Computed values

* Mn3O2(BO3) (P2/m): r²SCAN+U nearest neighbours (B–O) 1.37 Å, nearest neighbours (Mn–O) 1.97 Å
* Ba2Sr6Ca intermetallic (C2/m): r2SCAN nearest neighbours (Sr–Ca) 4.06 Å, nearest neighbours (Sr–Sr) 4.16 Å, nearest neighbours (Ba–Sr) 4.24 Å
* strontium rhodium silver antimonide Sr2Rh4AgSb3 (P-4m2): r2SCAN nearest neighbours (Rh–Sb) 2.56 Å, nearest neighbours (Rh–Ag) 2.67 Å, nearest neighbours (Sr–Rh) 3.35 Å
* cesium aluminum sulfide CsAlS3 (Cc): r²SCAN+rVV10 nearest neighbours (S–S) 2.12 Å, nearest neighbours (Al–S) 2.23 Å, nearest neighbours (Cs–S) 3.50 Å
* HfPt9In2 intermetallic (P4/mmm): r2SCAN nearest neighbours (Hf–Pt) 2.80 Å, nearest neighbours (Pt–Pt) 2.80 Å, nearest neighbours (Pt–In) 2.82 Å
* hafnium zirconium aluminum antimonide Hf3Zr3AlSb2 (P-62m): r2SCAN nearest neighbours (Zr–Al) 2.71 Å, nearest neighbours (Zr–Sb) 2.92 Å, nearest neighbours (Hf–Al) 3.02 Å
* Cs2UTe3O12 (R-3m): r2SCAN nearest neighbours (Te–O) 1.94 Å, nearest neighbours (U–O) 2.15 Å, nearest neighbours (Cs–O) 3.25 Å
* Sc2ZnSi (P21/m): r2SCAN nearest neighbours (Zn–Si) 2.46 Å, nearest neighbours (Sc–Si) 2.81 Å
* Rb2MgGeBr6 (Fm-3m): r²SCAN+rVV10 nearest neighbours (Mg–Br) 2.65 Å, nearest neighbours (Ge–Br) 2.75 Å, nearest neighbours (Rb–Br) 3.81 Å
* LaPdGa11 intermetallic (C2/m): r2SCAN nearest neighbours (Ga–Ga) 2.59 Å, nearest neighbours (Pd–Ga) 2.59 Å, nearest neighbours (La–Ga) 3.33 Å
* rubidium copper vanadium chloride RbCuVCl6 (C2): r²SCAN+U+rVV10 nearest neighbours (Cu–Cl) 2.29 Å, nearest neighbours (V–Cl) 2.30 Å, nearest neighbours (Rb–Cl) 3.20 Å
* SrPd2In4 intermetallic (Pnma): r2SCAN nearest neighbours (Pd–In) 2.75 Å, nearest neighbours (Sr–In) 3.30 Å
* Sr5In9 (R-3m): r2SCAN nearest neighbours (In–In) 3.01 Å, nearest neighbours (Sr–In) 3.29 Å
* CsNaPbCl6 (P312): r²SCAN+rVV10 nearest neighbours (Pb–Cl) 2.55 Å, nearest neighbours (Na–Cl) 2.76 Å, nearest neighbours (Cs–Cl) 3.43 Å
* SrMgSn6 intermetallic (Amm2): r2SCAN nearest neighbours (Sn–Sn) 2.99 Å, nearest neighbours (Mg–Sn) 3.07 Å, nearest neighbours (Sr–Sn) 3.44 Å
* MgNbNi2 intermetallic (Fm-3m): r2SCAN nearest neighbours (Mg–Ni) 2.62 Å, nearest neighbours (Nb–Ni) 2.62 Å